H12CuGeN2O6 [P-1] | r2SCAN | net spin moment: 0.05 μB per atom
FeGeSi [Ima2], opposite spins on successive (001) layers | PBEsol | net spin moment: 0.00 μB per atom